At the r2SCAN level, InGaNAs [No. 160] (-3% biaxial strain in the (0001) plane) shows a strain energy of 19.98 meV atom⁻¹ and an average in-plane stress (tensile positive) of -5.835 GPa.

At the r2SCAN level, ordered Al0.8Ga0.2N [No. 71] (-3.6% biaxial strain in the (001) plane, other dimensions held) shows a strain energy of 53.59 meV atom⁻¹ and an average in-plane stress (tensile positive) of -30.48 GPa.

According to PBEsol, ordered Mg0.5Zn0.5O [No. 160] (+2.4% biaxial strain in the (10-10) plane) has a strain energy of 7.156 meV atom⁻¹ and an average in-plane stress (tensile positive) of 4.344 GPa.

According to PBEsol, ordered In0.2Ga0.4Al0.4As [No. 119] (-1.5% uniaxial strain along [110]) has a strain energy of 1.126 meV atom⁻¹ and an axial stress under uniaxial loading (tensile positive) of -0.994 GPa.

At the PBEsol level, BeZnSeTe [No. 25] (+1.5% uniaxial strain along [001]) shows a strain energy of 0.883 meV atom⁻¹ and an axial stress under uniaxial loading (tensile positive) of 0.970 GPa.

At the PBEsol level, GaAl2NP2 [No. 156] (+1% biaxial strain in the (0001) plane) shows a strain energy of 2.111 meV atom⁻¹ and an average in-plane stress (tensile positive) of 2.026 GPa.

At the r2SCAN level, KAgZn3O4 [No. 8] (+2.4% biaxial strain in the (010) plane, other dimensions held) shows a strain energy of 9.681 meV atom⁻¹ and an average in-plane stress (tensile positive) of 4.486 GPa.

According to PBEsol, AlBP2 [Pmn21] (+2.25% uniaxial strain along [100], other dimensions held) has a strain energy of 5.038 meV atom⁻¹ and an axial stress under uniaxial loading (tensile positive) of 4.580 GPa.

At the r2SCAN level, PtS [P42/m] (-1.5% biaxial strain in the (001) plane) shows a strain energy of 6.449 meV atom⁻¹ and an average in-plane stress (tensile positive) of -4.067 GPa.

At the r2SCAN level, Ga4Al3PAs6 [No. 160] (+1.5% uniaxial strain along [0001]) shows a strain energy of 2.239 meV atom⁻¹ and an axial stress under uniaxial loading (tensile positive) of 2.126 GPa.

According to MACE-MPA-0 (machine-learned potential), LaAuO2 [No. 166] (+0.5% biaxial strain in the (0001) plane) has a strain energy of 0.429 meV atom⁻¹ and an average in-plane stress (tensile positive) of 0.696 GPa.

According to r2SCAN, BeAg2TiS4 [No. 121] (-2% uniaxial strain along [100]) has a strain energy of 0.943 meV atom⁻¹ and an axial stress under uniaxial loading (tensile positive) of -0.727 GPa.

At the MACE-MPA-0 (machine-learned potential) level, K2NaBi [P63/mmc] (-1% biaxial strain in the (0001) plane) shows a strain energy of 0.929 meV atom⁻¹ and an average in-plane stress (tensile positive) of -0.364 GPa.

At the r2SCAN level, InAlAsSb [Pmm2] (-1.2% biaxial strain in the (100) plane) shows a strain energy of 3.078 meV atom⁻¹ and an average in-plane stress (tensile positive) of -1.432 GPa.

At the PET-OMat-S (machine-learned potential) level, ordered In0.25Ga0.75P0.25Sb0.75 [No. 156] (+2% uniaxial strain along [0001], other dimensions held) shows a strain energy of 3.232 meV atom⁻¹ and an axial stress under uniaxial loading (tensile positive) of 1.768 GPa.

According to PBEsol, Ag2HgGeSe2Te2 [No. 42] (+3% uniaxial strain along [100]) has a strain energy of 2.464 meV atom⁻¹ and an axial stress under uniaxial loading (tensile positive) of 0.901 GPa.

According to TPSS, tetrataenite (NiFe) (-3% uniaxial strain along [100]) (remark: doubtful) has a strain energy of 11.49 meV atom⁻¹.

At the PET-MAD-S 1.6 (machine-learned potential) level, ordered Cd0.8Hg0.2Se0.2Te0.8 [No. 82] (+2.4% uniaxial strain along [110]) shows a strain energy of 1.875 meV atom⁻¹ and an axial stress under uniaxial loading (tensile positive) of 0.736 GPa.

According to LDA, BeHg3TeS3 [No. 160] (-1.6% uniaxial strain along [1-100]) has a strain energy of 1.087 meV atom⁻¹ and an axial stress under uniaxial loading (tensile positive) of -0.815 GPa.

According to PBEsol, zinc indium selenide [No. 111] (+2% biaxial strain in the (001) plane, other dimensions held) has a strain energy of 5.349 meV atom⁻¹ and an average in-plane stress (tensile positive) of 1.548 GPa.

At the LDA level, argutite (germanium(IV) oxide) (+0.8% uniaxial strain along [001]) shows a strain energy of 0.790 meV atom⁻¹ and an axial stress under uniaxial loading (tensile positive) of 3.356 GPa.

At the rev-vdW-DF2 level, SnS2 [R-3m] (-1.6% biaxial strain in the (0001) plane) shows a strain energy of 5.211 meV atom⁻¹ and an average in-plane stress (tensile positive) of -2.304 GPa.

At the rVV10 level, Se2S [No. 5] (+1% biaxial strain in the (010) plane) (remark: doubtful: it relaxed to a cell whose proportions differ from the given one's by over 8%) shows a strain energy of 0.971 meV atom⁻¹ and an average in-plane stress (tensile positive) of 0.601 GPa.

According to PET-MAD-S 1.6 (machine-learned potential), Ag2GeS2Te [No. 36] (+3% shear strain between [010] and [001]) has a strain energy of 0.904 meV atom⁻¹ and a shear stress of 0.344 GPa.

At the PBEsol+D3 level, MgZn2O3 [No. 119] (-2.25% biaxial strain in the (110) plane) shows a strain energy of 3.026 meV atom⁻¹ and an average in-plane stress (tensile positive) of -1.843 GPa.

According to LDA, Ca3PBr3 [Pm-3m] (-0.5% uniaxial strain along [001]) has a strain energy of 0.225 meV atom⁻¹ and an axial stress under uniaxial loading (tensile positive) of -0.547 GPa.

According to PET-OMat-S (machine-learned potential), ST12 germanium (+3.38% shear strain between [110] and [001]) has a strain energy of 3.138 meV atom⁻¹ and a shear stress of 1.386 GPa.

At the PET-OMat-S (machine-learned potential) level, MgZnS2 [R3m] (-4.5% biaxial strain in the (0001) plane) shows a strain energy of 34.57 meV atom⁻¹ and an average in-plane stress (tensile positive) of -5.996 GPa.

According to r2SCAN, CsNaPdH2 [No. 107] (+0.75% biaxial strain in the (001) plane) has a strain energy of 0.296 meV atom⁻¹ and an average in-plane stress (tensile positive) of 0.279 GPa.

At the r2SCAN level, Y6WO12 [No. 148] (+2.4% uniaxial strain along [0001], other dimensions held) shows a strain energy of 6.171 meV atom⁻¹ and an axial stress under uniaxial loading (tensile positive) of 5.856 GPa.

According to PET-OMat-S (machine-learned potential), B3P2Sb [No. 156] (+0.5% biaxial strain in the (0001) plane) has a strain energy of 0.687 meV atom⁻¹ and an average in-plane stress (tensile positive) of 1.571 GPa.

According to r2SCAN+D3(BJ), LiHgBr3 [C2/m] (-1% biaxial strain in the (001) plane) has a strain energy of 0.492 meV atom⁻¹ and an average in-plane stress (tensile positive) of -0.269 GPa.